Calculated properties

Formula; Space group; lab value; Functional; Highest mode slope [cm-1/GPa]; Highest mode Gruneisen parameter; Least Gruneisen parameter of modes from 50 cm-1; Bulk modulus [GPa]
beryllium sulfide (BeS); P6_3mc, #186; BeS (F-43m): bulk modulus 105 GPa; r2SCAN meta-GGA; 6.5; 0.95; -0.2; 97